Compound	Space group	System	Functional	Remark	Result
intermetallic NbPt₇	C2/m	neutral Nb antisite on the Pt site (next to 2 Nb and 10 Pt), 32-atom cell	DFT-r2SCAN	-	average outward displacement of the defect's nearest neighbors -0.019 Å; greatest distance moved by any host atom 0.141 Å
Hf₄NbC₂N₃	I4mm	-	r2SCAN+SOC	-	calculated E_gap 0.00 eV
Tl₂Au₄S₃ (thallium gold sulfide)	Pmmn	Pb substituting for Au (site 2 of 2), 1 in 16	DFT-PBEsol	-	substitutional energy 0.71 eV
Pd4Co3NiGe4	I-42m	-	DFT-PBEsol	-	calculated E_gap 0.00 eV
intermetallic ZrBi	P2₁3	(001) surface plane, 11.5 Å film	DFT-PBEsol	-	surface energy per unit area 1.11 J/m²
BiSb₂GaTe₆	P1	2D form, 1 layer	r2SCAN+rVV10	doubtful: it includes the strain energy of another functional's geometry	formation energy from the elements -0.11 eV atom⁻¹
intermetallic NbRu₂Al	P4/mmm	(110) surface plane, 4.4 Å film	DFT (LDA)	doubtful: it includes the strain energy of another functional's geometry	surface energy per unit area 2.71 J/m²
CdAlSbSe	R3m	Sn substituting for Sb, 1 in 16	DFT-HSE06	-	substitutional energy 1.74 eV
CoTeS2	R-3m	neutral Co vacancy, 28-atom cell, from the pure elements	PET-OMat-S (machine-learned potential)	-	formation energy 1.80 eV
Ta₂NbSi₂ (tantalum niobium silicide)	P4/mbm	(100) surface plane, 13.4 Å film	DFT-r2SCAN	-	E_vac − E_F 4.44 eV
Al3AsSb2	P63mc	(10-10) surface, 11.0 Å film	DFT-HSE06	-	ionization potential (IP) 5.20 eV
intermetallic VCr₂	I4/mmm	(001) surface plane, 12.9 Å film	DFT-r2SCAN	doubtful	total magnetic moment per atom 0.48 Bohr magnetons per atom